DFT results

When Al2Sn2Sr (I4/mmm) is calculated with DFT (r2SCAN), the mean atoms-in-molecules (AIM) basin volume for Sr is 22.0 Å3, the mean atoms-in-molecules (AIM) basin volume for Al is 15.1 Å3 and the mean atoms-in-molecules (AIM) basin volume for Sn is 41.2 Å3. When La5RhGa2 (Pbam) is calculated with DFT (r2SCAN), the mean atoms-in-molecules (AIM) basin volume for La is 26.9 Å3, the mean atoms-in-molecules (AIM) basin volume for Rh is 32.7 Å3 and the mean atoms-in-molecules (AIM) basin volume for Ga is 34.9 Å3. We ran DFT (r2SCAN) on HgK3Pb4 (Pmmn) and found that its mean atoms-in-molecules (AIM) basin volume for K is 26.1 Å3, its mean atoms-in-molecules (AIM) basin volume for Hg is 37.2 Å3 and its mean atoms-in-molecules (AIM) basin volume for Pb is 49.3 Å3. We ran DFT (r2SCAN) on Ir2Ni3Sr (Cmcm) and found that its mean atoms-in-molecules (AIM) basin volume for Sr is 18.4 Å3, its mean atoms-in-molecules (AIM) basin volume for Ni is 13.9 Å3 and its mean atoms-in-molecules (AIM) basin volume for Ir is 20.4 Å3. When CaCuAuP (P4/nmm) is calculated with DFT (r2SCAN), the mean atoms-in-molecules (AIM) basin volume for Ca is 13.3 Å3, the mean atoms-in-molecules (AIM) basin volume for Cu is 12.3 Å3, the mean atoms-in-molecules (AIM) basin volume for Au is 25.2 Å3 and the mean atoms-in-molecules (AIM) basin volume for P is 24.2 Å3. We ran DFT (r2SCAN) on AgF6Sr (R-3m) and found that its mean atoms-in-molecules (AIM) basin volume for Ag is 11.2 Å3, its mean atoms-in-molecules (AIM) basin volume for Sr is 16.4 Å3 and its mean atoms-in-molecules (AIM) basin volume for F is 13.2 Å3. We ran DFT (r2SCAN) on Ga21Ho4Ni10 (C2/m) and found that its mean atoms-in-molecules (AIM) basin volume for Ho is 15.3 Å3, its mean atoms-in-molecules (AIM) basin volume for Ni is 14.2 Å3 and its mean atoms-in-molecules (AIM) basin volume for Ga is 15.3 Å3. When CaGaInIr (Cmc21) is calculated with DFT (r2SCAN), the mean atoms-in-molecules (AIM) basin volume for Ca is 13.8 Å3, the mean atoms-in-molecules (AIM) basin volume for Ir is 26.9 Å3, the mean atoms-in-molecules (AIM) basin volume for In is 23.4 Å3 and the mean atoms-in-molecules (AIM) basin volume for Ga is 18.6 Å3.